| crystal | space group | case | theory | result |
|---|---|---|---|---|
| LiBa$_{4}$Ge$_{2}$ON$_{5}$ | P$\bar{1}$ | - | HSE06 hybrid DFT | calculated E$_{g}$ (direct) 2.94 eV |
| BaCaAl8 | P4/mmm | spin-orbit: if heavy | r2SCAN with the coupling to phonons | r2SCAN electronic specific heat coefficient γ, including any spin-orbit correction 8.14 mJ/(mol K²) |